Relaxed structures from a DFT study of P at the coincidence interface of Ru(0001) with two sheets of graphene

They can include metastable forms and reference structures, such as a clean host or a free molecule. Learned potentials proposed many of the starting structures, and made any amorphous part.

A slab (C64PRu91), relaxed in r2SCAN+rVV10 with the first 45 atoms held:
156
Lattice="9.4387 2.3355 0 -6.7419 7.0064 0 0 0 32.23" pbc="T T F"
C 0.99 0.979 9.718
C 2.339 0.591 9.763
C 3.349 1.564 9.815
C 0.652 2.34 9.763
C 9.419 2.34 9.763
C -0.696 2.728 9.815
C 8.071 2.727 9.815
C 3.01 2.925 9.8
C 1.661 3.314 9.815
C 5.372 3.507 9.839
C 4.023 3.898 9.829
C 7.733 4.089 9.8
C 6.385 4.48 9.829
C 3.686 5.261 9.839
C 6.048 5.844 9.839
C -4.065 6.236 9.815
C 4.7 6.234 9.829
C 4.363 7.597 9.8
C 3.015 7.985 9.815
C 4.696 1.176 9.93
C 7.061 1.758 9.931
C 5.709 2.147 9.916
C -1.033 4.089 9.93
C -2.381 4.481 9.916
C 1.326 4.673 9.931
C 2.339 5.649 9.916
C -2.72 5.847 9.931
C 2.005 7.013 9.93
C -0.021 5.062 10.002
C -1.71 6.819 10.002
C 0.657 7.403 10.002
C -0.358 6.428 10.066
Ru -0.355 1.76 13.117
Ru 2.34 1.753 13.117
Ru 5.035 1.762 13.11
Ru -1.71 4.089 13.11
Ru 1.001 4.087 13.111
Ru 3.694 4.088 13.114
Ru 6.385 4.1 13.114
Ru -5.756 6.429 13.117
Ru -3.065 6.421 13.111
Ru -0.358 6.428 13.096
Ru 2.343 6.426 13.11
Ru 5.028 6.424 13.114
Ru 0.99 8.775 13.111
P 1.365 2.139 4.286
C 2.072 1.923 6.069
C 0.646 2.337 6.065
C -0.345 1.333 6.367
C 3.062 2.924 6.379
C 0.341 3.709 6.392
C -4.366 7.553 6.374
C 4.392 2.525 6.503
C -2.012 3.102 6.506
C -0.996 4.08 6.517
C 7.764 4.067 6.492
C 2.714 4.268 6.477
C 1.351 4.661 6.49
C -5.376 6.601 6.46
C -3.029 7.183 6.51
C -2.013 8.162 6.52
C 2.699 9.331 6.458
C 6.752 3.098 6.566
C -3.352 3.488 6.559
C 5.404 3.494 6.566
C -3.695 4.852 6.569
C 5.07 4.852 6.563
C -5.043 5.243 6.554
C 3.721 5.24 6.562
C -1.337 5.44 6.596
C -2.688 5.823 6.583
C 1.018 6.02 6.589
C -0.33 6.411 6.602
C 3.38 6.605 6.579
C 2.034 6.994 6.591
C -0.673 7.775 6.585
C 1.693 8.359 6.565
C 0.344 8.747 6.578
Ru -1.706 2.537 15.158
Ru 0.993 2.536 15.155
Ru 3.69 2.534 15.158
Ru 6.384 2.536 15.156
Ru 9.079 2.535 15.155
Ru -3.055 4.869 15.156
Ru -0.357 4.872 15.15
Ru 2.341 4.87 15.156
Ru 5.036 4.87 15.162
Ru -4.402 7.203 15.155
Ru -1.705 7.205 15.15
Ru 0.989 7.205 15.15
Ru 3.686 7.204 15.158
Ru -0.358 1.757 17.288
Ru 2.339 1.756 17.288
Ru 5.036 1.754 17.287
Ru -1.706 4.093 17.287
Ru 0.989 4.093 17.286
Ru 3.686 4.091 17.289
Ru 6.384 4.091 17.29
Ru -5.752 6.427 17.288
Ru -3.054 6.427 17.286
Ru -0.358 6.427 17.284
Ru 2.337 6.427 17.287
Ru 5.035 6.428 17.29
Ru 0.989 8.761 17.286
Ru -1.707 2.534 19.421
Ru 0.99 2.534 19.421
Ru 3.687 2.533 19.421
Ru 6.384 2.533 19.422
Ru 9.08 2.533 19.421
Ru -3.055 4.869 19.422
Ru -0.358 4.869 19.421
Ru 2.338 4.869 19.421
Ru 5.035 4.869 19.422
Ru -4.403 7.204 19.421
Ru -1.706 7.204 19.421
Ru 0.99 7.204 19.421
Ru 3.686 7.204 19.421
Ru -0.358 1.756 21.558
Ru 2.338 1.756 21.558
Ru 5.035 1.756 21.558
Ru -1.706 4.092 21.558
Ru 0.99 4.091 21.558
Ru 3.687 4.091 21.558
Ru 6.384 4.092 21.558
Ru -5.752 6.427 21.558
Ru -3.055 6.427 21.558
Ru -0.358 6.427 21.558
Ru 2.338 6.427 21.558
Ru 5.035 6.427 21.558
Ru 0.99 8.763 21.558
Ru -1.705 2.535 23.689
Ru 0.991 2.535 23.689
Ru 3.688 2.535 23.689
Ru 6.385 2.534 23.689
Ru 9.082 2.535 23.689
Ru -3.054 4.87 23.688
Ru -0.357 4.87 23.689
Ru 2.34 4.87 23.689
Ru 5.036 4.87 23.688
Ru -4.402 7.206 23.689
Ru -1.705 7.205 23.689
Ru 0.991 7.206 23.689
Ru 3.688 7.206 23.689
Ru -0.358 1.757 25.733
Ru 2.339 1.757 25.733
Ru 5.036 1.757 25.733
Ru -1.706 4.093 25.733
Ru 0.991 4.093 25.733
Ru 3.688 4.093 25.733
Ru 6.384 4.093 25.733
Ru -5.751 6.428 25.733
Ru -3.054 6.428 25.733
Ru -0.358 6.428 25.733
Ru 2.339 6.428 25.733
Ru 5.036 6.428 25.733
Ru 0.991 8.764 25.733

A slab (C64PRu91), relaxed in r2SCAN+rVV10 with the first 45 atoms held:
156
Lattice="9.4387 2.3355 0 -6.7419 7.0064 0 0 0 32.23" pbc="T T F"
C 0.99 0.979 9.718
C 2.339 0.591 9.763
C 3.349 1.564 9.815
C 0.652 2.34 9.763
C 9.419 2.34 9.763
C -0.696 2.728 9.815
C 8.071 2.727 9.815
C 3.01 2.925 9.8
C 1.661 3.314 9.815
C 5.372 3.507 9.839
C 4.023 3.898 9.829
C 7.733 4.089 9.8
C 6.385 4.48 9.829
C 3.686 5.261 9.839
C 6.048 5.844 9.839
C -4.065 6.236 9.815
C 4.7 6.234 9.829
C 4.363 7.597 9.8
C 3.015 7.985 9.815
C 4.696 1.176 9.93
C 7.061 1.758 9.931
C 5.709 2.147 9.916
C -1.033 4.089 9.93
C -2.381 4.481 9.916
C 1.326 4.673 9.931
C 2.339 5.649 9.916
C -2.72 5.847 9.931
C 2.005 7.013 9.93
C -0.021 5.062 10.002
C -1.71 6.819 10.002
C 0.657 7.403 10.002
C -0.358 6.428 10.066
Ru -0.355 1.76 13.117
Ru 2.34 1.753 13.117
Ru 5.035 1.762 13.11
Ru -1.71 4.089 13.11
Ru 1.001 4.087 13.111
Ru 3.694 4.088 13.114
Ru 6.385 4.1 13.114
Ru -5.756 6.429 13.117
Ru -3.065 6.421 13.111
Ru -0.358 6.428 13.096
Ru 2.343 6.426 13.11
Ru 5.028 6.424 13.114
Ru 0.99 8.775 13.111
P -1.204 4.739 4.276
C -1.031 3.998 6.047
C -1.383 5.44 6.064
C -2.068 3.045 6.359
C 0.333 3.64 6.351
C -2.748 5.794 6.363
C -0.347 6.388 6.39
C -0.365 1.311 6.467
C 1.998 1.896 6.527
C 0.653 2.288 6.458
C 4.357 2.469 6.545
C 3.007 2.864 6.54
C 7.718 4.037 6.477
C 2.668 4.226 6.546
C 1.323 4.611 6.462
C -3.738 4.821 6.453
C 5.031 4.811 6.548
C 6.042 5.779 6.457
C 0.982 5.989 6.481
C -5.422 6.569 6.53
C -3.068 7.145 6.481
C -4.413 7.537 6.529
C 4.356 7.542 6.537
C -0.694 7.732 6.511
C -2.05 8.122 6.499
C 2.667 9.299 6.527
C 6.712 3.062 6.558
C 5.367 3.448 6.557
C 3.68 5.204 6.567
C 3.344 6.565 6.567
C 1.993 6.958 6.562
C 1.658 8.32 6.559
C 0.313 8.707 6.569
Ru -1.706 2.537 15.158
Ru 0.993 2.536 15.155
Ru 3.69 2.534 15.158
Ru 6.384 2.536 15.156
Ru 9.079 2.535 15.155
Ru -3.055 4.869 15.156
Ru -0.357 4.872 15.15
Ru 2.341 4.87 15.156
Ru 5.036 4.87 15.162
Ru -4.402 7.204 15.155
Ru -1.704 7.204 15.15
Ru 0.989 7.205 15.15
Ru 3.686 7.204 15.158
Ru -0.358 1.757 17.288
Ru 2.339 1.756 17.288
Ru 5.036 1.754 17.287
Ru -1.706 4.093 17.287
Ru 0.989 4.093 17.286
Ru 3.686 4.091 17.29
Ru 6.384 4.091 17.29
Ru -5.752 6.427 17.288
Ru -3.054 6.427 17.287
Ru -0.358 6.427 17.284
Ru 2.337 6.427 17.287
Ru 5.035 6.428 17.29
Ru 0.989 8.761 17.287
Ru -1.707 2.534 19.422
Ru 0.99 2.534 19.421
Ru 3.687 2.533 19.422
Ru 6.384 2.533 19.422
Ru 9.08 2.533 19.421
Ru -3.055 4.869 19.422
Ru -0.358 4.869 19.422
Ru 2.338 4.869 19.422
Ru 5.035 4.869 19.422
Ru -4.403 7.204 19.421
Ru -1.706 7.204 19.422
Ru 0.99 7.204 19.422
Ru 3.686 7.204 19.422
Ru -0.358 1.756 21.558
Ru 2.338 1.756 21.558
Ru 5.035 1.756 21.558
Ru -1.706 4.092 21.558
Ru 0.99 4.091 21.558
Ru 3.687 4.091 21.558
Ru 6.384 4.092 21.558
Ru -5.752 6.427 21.558
Ru -3.055 6.427 21.558
Ru -0.358 6.427 21.558
Ru 2.338 6.427 21.558
Ru 5.035 6.427 21.558
Ru 0.99 8.763 21.558
Ru -1.705 2.535 23.689
Ru 0.991 2.535 23.689
Ru 3.688 2.535 23.689
Ru 6.385 2.534 23.689
Ru 9.082 2.535 23.689
Ru -3.054 4.87 23.689
Ru -0.357 4.87 23.689
Ru 2.34 4.87 23.689
Ru 5.036 4.87 23.689
Ru -4.402 7.206 23.689
Ru -1.705 7.205 23.689
Ru 0.991 7.206 23.689
Ru 3.688 7.206 23.689
Ru -0.358 1.757 25.733
Ru 2.339 1.757 25.733
Ru 5.036 1.757 25.733
Ru -1.706 4.093 25.733
Ru 0.991 4.093 25.733
Ru 3.688 4.093 25.733
Ru 6.384 4.093 25.733
Ru -5.751 6.428 25.733
Ru -3.054 6.428 25.733
Ru -0.358 6.428 25.733
Ru 2.339 6.428 25.733
Ru 5.036 6.428 25.733
Ru 0.991 8.764 25.733

A slab (C64PRu91, net moment 3 μB), relaxed in r2SCAN+rVV10 with the first 45 atoms held:
156
Lattice="9.4387 2.3355 0 -6.7419 7.0064 0 0 0 32.23" pbc="T T F"
C 0.99 0.979 9.718
C 2.339 0.591 9.763
C 3.349 1.564 9.815
C 0.652 2.34 9.763
C 9.419 2.34 9.763
C -0.696 2.728 9.815
C 8.071 2.727 9.815
C 3.01 2.925 9.8
C 1.661 3.314 9.815
C 5.372 3.507 9.839
C 4.023 3.898 9.829
C 7.733 4.089 9.8
C 6.385 4.48 9.829
C 3.686 5.261 9.839
C 6.048 5.844 9.839
C -4.065 6.236 9.815
C 4.7 6.234 9.829
C 4.363 7.597 9.8
C 3.015 7.985 9.815
C 4.696 1.176 9.93
C 7.061 1.758 9.931
C 5.709 2.147 9.916
C -1.033 4.089 9.93
C -2.381 4.481 9.916
C 1.326 4.673 9.931
C 2.339 5.649 9.916
C -2.72 5.847 9.931
C 2.005 7.013 9.93
C -0.021 5.062 10.002
C -1.71 6.819 10.002
C 0.657 7.403 10.002
C -0.358 6.428 10.066
Ru -0.355 1.76 13.117
Ru 2.34 1.753 13.117
Ru 5.035 1.762 13.11
Ru -1.71 4.089 13.11
Ru 1.001 4.087 13.111
Ru 3.694 4.088 13.114
Ru 6.385 4.1 13.114
Ru -5.756 6.429 13.117
Ru -3.065 6.421 13.111
Ru -0.358 6.428 13.096
Ru 2.343 6.426 13.11
Ru 5.028 6.424 13.114
Ru 0.99 8.775 13.111
P 1.66 3.445 3.138
C -0.343 1.336 6.479
C 2.017 1.919 6.486
C 0.668 2.308 6.487
C 4.376 2.503 6.5
C 3.028 2.892 6.498
C -2.028 3.087 6.496
C 6.736 3.087 6.494
C 5.388 3.476 6.497
C 0.331 3.671 6.509
C -1.017 4.06 6.51
C 7.747 4.06 6.487
C 2.691 4.255 6.508
C 1.343 4.644 6.519
C -3.714 4.839 6.494
C 5.05 4.839 6.495
C 3.702 5.228 6.501
C -1.354 5.422 6.52
C -2.703 5.812 6.505
C 6.062 5.812 6.495
C 1.005 6.006 6.524
C -0.343 6.396 6.527
C -5.399 6.59 6.476
C 3.365 6.59 6.496
C 2.017 6.979 6.508
C -3.04 7.174 6.498
C -4.388 7.563 6.48
C 4.376 7.563 6.485
C -0.68 7.758 6.518
C -2.029 8.147 6.507
C 1.68 8.342 6.496
C 0.331 8.731 6.505
C 2.691 9.315 6.477
Ru -1.706 2.537 15.158
Ru 0.993 2.536 15.156
Ru 3.69 2.534 15.158
Ru 6.384 2.536 15.157
Ru 9.079 2.535 15.156
Ru -3.055 4.869 15.157
Ru -0.357 4.872 15.151
Ru 2.341 4.87 15.157
Ru 5.036 4.87 15.163
Ru -4.402 7.204 15.156
Ru -1.704 7.204 15.151
Ru 0.989 7.205 15.151
Ru 3.686 7.204 15.158
Ru -0.358 1.757 17.288
Ru 2.339 1.756 17.288
Ru 5.036 1.754 17.287
Ru -1.706 4.093 17.287
Ru 0.989 4.093 17.287
Ru 3.686 4.091 17.29
Ru 6.384 4.091 17.29
Ru -5.752 6.427 17.288
Ru -3.054 6.427 17.287
Ru -0.358 6.427 17.284
Ru 2.337 6.427 17.287
Ru 5.035 6.428 17.29
Ru 0.989 8.761 17.287
Ru -1.707 2.534 19.422
Ru 0.99 2.534 19.421
Ru 3.687 2.533 19.422
Ru 6.384 2.533 19.422
Ru 9.08 2.533 19.421
Ru -3.055 4.869 19.422
Ru -0.358 4.869 19.422
Ru 2.338 4.869 19.422
Ru 5.035 4.869 19.423
Ru -4.403 7.204 19.421
Ru -1.706 7.204 19.422
Ru 0.99 7.204 19.422
Ru 3.686 7.204 19.422
Ru -0.358 1.756 21.558
Ru 2.338 1.756 21.558
Ru 5.035 1.756 21.559
Ru -1.706 4.092 21.559
Ru 0.99 4.091 21.559
Ru 3.687 4.091 21.559
Ru 6.384 4.092 21.559
Ru -5.752 6.427 21.558
Ru -3.055 6.427 21.559
Ru -0.358 6.427 21.558
Ru 2.338 6.427 21.559
Ru 5.035 6.427 21.559
Ru 0.99 8.763 21.559
Ru -1.705 2.535 23.689
Ru 0.991 2.535 23.689
Ru 3.688 2.535 23.689
Ru 6.385 2.534 23.689
Ru 9.082 2.535 23.689
Ru -3.054 4.87 23.689
Ru -0.357 4.87 23.689
Ru 2.34 4.87 23.689
Ru 5.036 4.87 23.689
Ru -4.402 7.205 23.689
Ru -1.705 7.205 23.689
Ru 0.991 7.206 23.689
Ru 3.688 7.206 23.689
Ru -0.358 1.757 25.733
Ru 2.339 1.757 25.733
Ru 5.036 1.757 25.733
Ru -1.706 4.093 25.733
Ru 0.991 4.093 25.733
Ru 3.688 4.093 25.733
Ru 6.384 4.093 25.733
Ru -5.751 6.428 25.733
Ru -3.054 6.428 25.733
Ru -0.358 6.428 25.733
Ru 2.339 6.428 25.733
Ru 5.036 6.428 25.733
Ru 0.991 8.764 25.733

A slab (C64Ru91), relaxed in r2SCAN+rVV10 with the first 45 atoms held:
155
Lattice="9.4387 2.3355 0 -6.7419 7.0064 0 0 0 32.23" pbc="T T F"
C 0.99 0.979 9.718
C 2.339 0.591 9.763
C 3.349 1.564 9.815
C 0.652 2.34 9.763
C 9.419 2.34 9.763
C -0.696 2.728 9.815
C 8.071 2.727 9.815
C 3.01 2.925 9.8
C 1.661 3.314 9.815
C 5.372 3.507 9.839
C 4.023 3.898 9.829
C 7.733 4.089 9.8
C 6.385 4.48 9.829
C 3.686 5.261 9.839
C 6.048 5.844 9.839
C -4.065 6.236 9.815
C 4.7 6.234 9.829
C 4.363 7.597 9.8
C 3.015 7.985 9.815
C 4.696 1.176 9.93
C 7.061 1.758 9.931
C 5.709 2.147 9.916
C -1.033 4.089 9.93
C -2.381 4.481 9.916
C 1.326 4.673 9.931
C 2.339 5.649 9.916
C -2.72 5.847 9.931
C 2.005 7.013 9.93
C -0.021 5.062 10.002
C -1.71 6.819 10.002
C 0.657 7.403 10.002
C -0.358 6.428 10.066
Ru -0.355 1.76 13.117
Ru 2.34 1.753 13.117
Ru 5.035 1.762 13.11
Ru -1.71 4.089 13.11
Ru 1.001 4.087 13.111
Ru 3.694 4.088 13.114
Ru 6.385 4.1 13.114
Ru -5.756 6.429 13.117
Ru -3.065 6.421 13.111
Ru -0.358 6.428 13.096
Ru 2.343 6.426 13.11
Ru 5.028 6.424 13.114
Ru 0.99 8.775 13.111
C -0.37 1.276 6.479
C 1.989 1.86 6.479
C 0.641 2.249 6.479
C 4.349 2.444 6.502
C 3.001 2.833 6.491
C -2.056 3.028 6.499
C 6.709 3.028 6.502
C 5.36 3.417 6.502
C 0.304 3.611 6.499
C -1.045 4 6.509
C 7.72 4.001 6.491
C 2.663 4.195 6.499
C 1.315 4.584 6.509
C -3.741 4.779 6.5
C 5.023 4.779 6.498
C 3.675 5.168 6.5
C -1.382 5.363 6.523
C -2.73 5.752 6.511
C 6.034 5.752 6.5
C 0.978 5.947 6.523
C -0.37 6.336 6.531
C -5.427 6.531 6.48
C 3.338 6.531 6.5
C 1.989 6.92 6.511
C -3.067 7.115 6.503
C -4.416 7.504 6.482
C 4.349 7.504 6.491
C -0.708 7.699 6.526
C -2.056 8.088 6.513
C 1.652 8.283 6.503
C 0.304 8.672 6.513
C 2.663 9.255 6.482
Ru -1.706 2.537 15.158
Ru 0.993 2.536 15.156
Ru 3.69 2.534 15.158
Ru 6.384 2.536 15.157
Ru 9.079 2.535 15.156
Ru -3.055 4.869 15.156
Ru -0.357 4.872 15.151
Ru 2.341 4.87 15.157
Ru 5.036 4.87 15.163
Ru -4.402 7.203 15.156
Ru -1.704 7.204 15.151
Ru 0.989 7.205 15.151
Ru 3.686 7.204 15.158
Ru -0.358 1.757 17.288
Ru 2.339 1.756 17.288
Ru 5.036 1.754 17.287
Ru -1.706 4.093 17.287
Ru 0.989 4.093 17.287
Ru 3.686 4.091 17.29
Ru 6.384 4.091 17.29
Ru -5.752 6.427 17.288
Ru -3.054 6.427 17.287
Ru -0.358 6.427 17.284
Ru 2.337 6.427 17.287
Ru 5.035 6.428 17.29
Ru 0.989 8.761 17.287
Ru -1.707 2.534 19.422
Ru 0.99 2.534 19.421
Ru 3.687 2.533 19.422
Ru 6.384 2.533 19.422
Ru 9.08 2.533 19.421
Ru -3.055 4.869 19.422
Ru -0.358 4.869 19.422
Ru 2.338 4.869 19.422
Ru 5.035 4.869 19.423
Ru -4.403 7.204 19.421
Ru -1.706 7.204 19.422
Ru 0.99 7.204 19.422
Ru 3.686 7.204 19.422
Ru -0.358 1.756 21.558
Ru 2.338 1.756 21.558
Ru 5.035 1.756 21.559
Ru -1.706 4.092 21.559
Ru 0.99 4.091 21.559
Ru 3.687 4.091 21.559
Ru 6.384 4.092 21.559
Ru -5.752 6.427 21.558
Ru -3.055 6.427 21.559
Ru -0.358 6.427 21.558
Ru 2.338 6.427 21.559
Ru 5.035 6.427 21.559
Ru 0.99 8.763 21.559
Ru -1.705 2.535 23.689
Ru 0.991 2.535 23.689
Ru 3.688 2.535 23.689
Ru 6.385 2.535 23.689
Ru 9.082 2.535 23.689
Ru -3.054 4.87 23.689
Ru -0.357 4.87 23.689
Ru 2.34 4.87 23.689
Ru 5.036 4.87 23.689
Ru -4.402 7.206 23.689
Ru -1.705 7.205 23.689
Ru 0.991 7.206 23.689
Ru 3.688 7.206 23.689
Ru -0.358 1.757 25.733
Ru 2.339 1.758 25.733
Ru 5.036 1.757 25.733
Ru -1.706 4.093 25.733
Ru 0.991 4.093 25.733
Ru 3.688 4.093 25.733
Ru 6.384 4.093 25.733
Ru -5.751 6.428 25.733
Ru -3.055 6.428 25.733
Ru -0.357 6.428 25.733
Ru 2.339 6.428 25.733
Ru 5.036 6.428 25.733
Ru 0.991 8.764 25.733
